Computed values

formula	symmetry	theory	result
Al<sub>4</sub>Sb<sub>3</sub>As	#4	r²SCAN	formation energy -0.20 eV/atom
FeCoS2	P-4m2	r2SCAN+SOC	computed E<sub>gap</sub> 0.00 eV
ZnSiN2	R-3m	PBEsol	volume per atom 8.5 Å3/atom
Li<sub>2</sub>ZnSiS<sub>4</sub>	#121	PBEsol	electron band mass 0.28 m_e